r²SCAN predicts that a Ti3SiN2(10-10) slab in P6_3/mmc has a workfunction of 3.4 eV.

r²SCAN gives the (20-1) surface plane of LaNb2O6 (lanthanum niobium oxide) in C2/m a workfunction of 3.5 eV.

r²SCAN predicts that the (001) surface plane of Cu-In compound Cu10In7 in C2/m has a workfunction of 4.3 eV.

r²SCAN gives the (310) surface plane of Ti4NbN4 (titanium niobium nitride) in I4/m a workfunction of 3.0 eV.

r²SCAN predicts that the (061) surface plane of Hf2CuGe4 (hafnium copper germanide) in Cmcm has a workfunction of 4.6 eV.

r²SCAN gives the (211) surface plane of Ir-Hg-In compound IrHgIn3 in Pm-3m a workfunction of 4.1 eV.

r²SCAN predicts that a L12 Tl3Y(211) slab has a workfunction of 3.7 eV.

r2SCAN+rVV10 predicts that the (100) surface of Sr5In2Bi6 in Pbam has a workfunction of 3.3 eV.

r²SCAN gives the (11-26) surface plane of NiTi3S6 (nickel titanium sulfide) in R-3 a workfunction of 5.2 eV.

r²SCAN predicts that a Ti2SiC MAX phase(10-10) slab has a workfunction of 4.1 eV.

r²SCAN gives the (211) surface plane of CaNi4P2 (calcium nickel phosphide) in P4_2/mnm (spin-unpolarized) a workfunction of 3.9 eV.

r²SCAN predicts that the (310) surface of Sc2MgSi2 in P4/mbm has a workfunction of 3.8 eV.

r²SCAN predicts that the (100) surface plane of MnIrO4 (manganese iridium oxide) in I4_1md has a workfunction of 6.4 eV.

r²SCAN gives the (101) surface plane of La-Ir-Al compound LaIr2Al2 in P4/nmm a workfunction of 3.3 eV.

r²SCAN gives the (001) surface plane of V5C2 (vanadium carbide) in C2/m a workfunction of 4.4 eV.

r²SCAN gives the (30-32) surface plane of Zr-Co-Ga compound ZrCoGa in P-62m a workfunction of 4.0 eV.

r²SCAN gives a lithium borocarbide(0001) slab in P6_3/mmc a workfunction of 1.5 eV.

r2SCAN+rVV10 predicts that the (110) surface plane of Zr4N (zirconium nitride) in Cmce has a workfunction of 3.5 eV.

r²SCAN predicts that the (10-10) surface plane of Cu-In compound Cu5In in P-62m has a workfunction of 4.5 eV.

r²SCAN gives the (210) surface plane of HfMnSi (hafnium manganese silicide) in Pnma a workfunction of 4.4 eV.

r²SCAN gives an A15 PtV3(110) slab in Pm-3n a workfunction of 4.0 eV.

r2SCAN+rVV10 gives an orthorhombic palladium monogermanide(101) slab a workfunction of 4.9 eV.

r²SCAN gives the (10-12) surface plane of Ti3PtC2 (titanium platinum carbide) in P6_3/mmc a workfunction of 3.6 eV.

PBEsol predicts that the (100) surface plane of Ta-V compound Ta5V in Cmmm has a workfunction of 4.8 eV.